monoclinic Ba2KSbS4 (No. 8) by hybrid DFT (HSE06) => calculated least direct gap 2.49 eV
rhombohedral MgBiI2 (No. 166) by r²SCAN+rVV10 => volume 36 Å³/atom